Computed values

With r2SCAN, we obtain for the (001) surface of FeB-type YCu (Pnma) (ending in YCu over YCu) an E_vac − E_F of 3.14 eV.
With r²SCAN+U, we obtain for a random mixed crystal of LaV0.25Ti0.75O3 (Pnma) a mean atomic volume of 12.5 Å³/atom.
Calculations on a (20-1)-oriented surface of Ca3PtSi3 (C2/m) (Ca-terminated, with Ca and CaSi beneath) with r2SCAN yield a surface energy of 0.62 J m-2.
With r2SCAN, we obtain for a (110)-oriented surface of V6MnGa (Pm-3) (terminated by half a plane of V, with 2 V and MnGa beneath) an E_vac − E_F of 4.00 eV.
With HSE06, we obtain for a (100)-oriented surface of half-Heusler YNiSb (terminated by half a plane of Ni, with YSb beneath, from the bulk band edges) a CBM depth below vacuum of 3.26 eV.
Calculations on the K_{Ba} defect in BaGaSnH (P3m1) with HSE06 yield a (0/−1) charge transition level above the VBM of 0.00 eV and a (0/−1) charge transition level below the CBM of 0.82 eV.
Calculations on a neutral Co vacancy in CoGa3 (P42/mnm) (Co-rich) with r2SCAN yield a defect formation energy of 1.16 eV.
With r²SCAN+rVV10 with HSE06 band edges, we obtain for interstitial H in MgCdTe2 (Cm) (in the growth that favours it most) a formation energy E_f of the defect with charge +1 for a Fermi level at the top of the valence band of 0.95 eV and a formation energy E_f of the defect with charge -1 for a Fermi level at the top of the valence band of 3.30 eV.